compound, space group, functional, gap slope with pressure [meV/GPa], theoretical gap slope with log volume [eV], theoretical least direct gap slope with log volume [eV], hydrostatic bulk modulus [GPa]
orthorhombic cobalt phosphosulfide, "Pca21, no. 29", r²SCAN, 6.3, -1.00, -1.97, 159
rhombohedral ScIrF6, "R-3, no. 148", r²SCAN, 19.4, -0.40, -1.15, 20.9